At the DFT-LDA level, tetragonal BaPbAl4S8 (P422, tetragonal) shows a calculated bandgap energy of 2.9 eV.
At the MACE-MPA-0 (machine-learned potential) level, In4NPSb2 (R3m) (+3% biaxial strain in the (0001) plane) shows an E_strain of 12.78 meV/atom and a mean in-plane stress (negative in compression) of 2.408 GPa.
At the HSE06 hybrid DFT level, trigonal SnGe8C7 (P3m1, trigonal) shows a calculated bandgap energy of 0.0 eV.
According to DFT (PBEsol), triclinic C4H12I6O4Ta2 (P-1, triclinic) (on the lattice of C4H12Br6O4Ta2) has a calculated minimum vertical band gap of 1.608 eV.
At the AM05 level, tetragonal La2Pt4InPb3 (P-4m2, tetragonal) (on the lattice of La2Pt4InSn3) shows a calculated bandgap energy of 0.0 eV.
At the SevenNet-l3i5 (machine-learned potential) level, hexagonal MnFe6Ge6 (P6/mmm, hexagonal) (-1% uniaxial strain along [11-20]) shows an E_strain of 0.672 meV/atom and a uniaxial stress σ (positive in tension) of -1.605 GPa.
At the rVV10 level, fcc Ar (Fm-3m) shows an average electron effective mass of 0.54 m_e. Experimentally, Ar (Fm-3m) has an electron mass of 0.5 m_e (solid, from Wannier series of Xe impurity, impurity exciton spectra).
At the evGW0@r2SCAN level, HfSeTe (I212121) shows a calculated bandgap energy of 2.6 eV.
According to DFT (PBEsol), monoclinic RbAg2AuS2 (C2/c, monoclinic) has a hole effective mass (harmonic mean over directions) of 0.479 m_e and a relative energy vs. the C2/m ordering with 67% heteroatomic pairs of 0.328 meV/atom.
At the HSEsol level, Ti2Ni4AlGa (P4/mmm) (remark: doubtful: it relaxed to a cell whose proportions differ from the given one's by over 8%) shows a DOS within ~0.2 eV of EF of 0.561 states/eV per atom.
According to SOGGA, orthorhombic Li2GeO3 (Imm2, orthorhombic) has a hole effective mass (harmonic mean over directions) of 2.156 m_e.
At the DFT (PBEsol) level, monoclinic HfNb4N5 (C2/m, monoclinic) shows a DOS within ~0.2 eV of EF of 0.393 states/eV per atom.
At the DFT (PBEsol) level, LaGd3Cd12 (P-6m2) shows a unit-cell edge length a of 6.632 angstrom, a unit-cell edge length c of 9.817 angstrom, a crystal density of 8.701 g cm⁻³ and a mean nearest-neighbour (NN) spacing of 3.074 angstrom.
At the rVV10 level, orthorhombic Ti5NbNi6 (Immm, orthorhombic) (remark: doubtful: it includes the strain energy of another functional's geometry) shows an E_form of -0.4 eV per atom.
At the GW (G0W0@r2SCAN) level, inverse perovskite Sr3GeO (Pnma, orthorhombic) (+1.2% uniaxial strain along [010]) (remark: doubtful: the k-mesh, or the interpolation on it, may be too coarse) shows a calculated bandgap energy of 0.9 eV.
According to HSE06 hybrid DFT, tetragonal RuNi3Al4 (P4/mmm, tetragonal) has an elastic stiffness constant C33 of 291.7 GPa, an elastic stiffness constant C44 of 125.9 GPa, a VRH Poisson's ratio of 0.282, an isotropic aggregate VP of 6.880 km/s, an isotropic aggregate VS of 3.792 km/s and a Debye temperature derived from elastic moduli of 548.0 K.
According to PET-OMat-S (machine-learned potential), rhombohedral PtNiPb2O6 (R3, rhombohedral) has a bulk elastic modulus of 101 GPa.
According to HSE06 hybrid DFT, tetragonal Cd4Sb2S (I4/mmm, tetragonal) has an E_form of 0.0 eV per atom.
According to DFT (PBEsol), MoGa2 (P6222) has a mean atomic volume of 17 A^3/atom.
At the r2SCAN+rVV10 level, monoclinic HgCN2 (P2_1/c, monoclinic) (at 4 GPa) shows a hole effective mass (harmonic mean over directions) of 1.362 m_e.
According to r2SCAN meta-GGA, tetragonal NbCo2Fe (P4/mmm, tetragonal) (remark: not the ground state; doubtful: it relaxed to a cell whose proportions differ from the given one's by over 8%; without LO-TO splitting) has a top zone-centre optical mode of 278 cm⁻¹.
At the PET-OMat-S (machine-learned potential) level, monoclinic Fe2Pt2CoNi2 (C2/m, monoclinic) (remark: without LO-TO splitting) shows a top zone-centre optical mode of 255 cm⁻¹.
According to r2SCAN meta-GGA, cubic Mn2CoSn (F-43m, cubic) has a DOS within ~0.2 eV of EF of 0.222 states/eV per atom, a Fermi velocity averaged over the Fermi surface of 7.747 10⁵ m/s, a spin polarization ratio near the Fermi energy of 47.67 % and a max. atomic spin moment ms of 3.831 Bohr magnetons.
According to M06, tetragonal BaLi2HfSe4 (I-42m, tetragonal) has a calculated bandgap energy of 3.9 eV.
According to PET-MAD-S 1.6 (machine-learned potential), cubic Sr3SnSe (Pm-3m, cubic) has a bulk elastic modulus of 37 GPa.
At the DFT (PBEsol) level, hexagonal YAgO2 (P6_3/mmc, hexagonal) shows a crystal density of 5.886 g cm⁻³, a mean nearest-neighbour (NN) spacing of 2.090 angstrom, a unit-cell edge length a of 3.488 angstrom, a unit-cell edge length c of 12.25 angstrom and an average Y-site bond length (6 nearest neighbors) of 2.262 angstrom.
According to PET-MAD-S 1.6 (machine-learned potential), tetragonal Ag4AuSnSb2 (P-4m2, tetragonal) has a lowest optical phonon frequency at Γ (imaginary shown as negative) of 25.06 cm⁻¹.
At the MACE-MPA-0 (machine-learned potential) level, Ti4TaAl5 (P4/mmm) shows a GH of 70.25 GPa, a Young's modulus E in the Hill approximation of 179.8 GPa, an elastic stiffness constant C11 of 251.8 GPa, an elastic stiffness constant C12 of 56.37 GPa, an elastic stiffness constant C13 of 106.2 GPa and an elastic stiffness constant C33 of 184.8 GPa.
At the PET-OMat-S (machine-learned potential) level, monoclinic Ag4NiIn3 (P2/m, monoclinic) shows an E_form of 0.0 eV per atom.
At the B3LYP level, triclinic PPbF7 (P-1, triclinic) shows a calculated bandgap energy of 7.5 eV.
According to TPSS, tetragonal ordered TiSi0.5Ge0.5O4 (I-4m2, tetragonal) has an average electron effective mass of 3.46 m_e.
At the HSE06+D3(BJ) level, trigonal HfTi2Te6 (P-31c, trigonal) (remark: doubtful: it includes the strain energy of another functional's geometry) shows an E_form of -0.8 eV per atom.